Calculated properties

Sn12La3Ca (#123) | r2SCAN | nearest-neighbour Ca–Sn distance 3.34 Å | Sn–Sn nearest-neighbor distance 3.34 Å | nearest-neighbour La–Sn distance 3.38 Å
K2SiN2 (#72) | r2SCAN | nearest-neighbour Si–N distance 1.78 Å | nearest-neighbour K–N distance 2.80 Å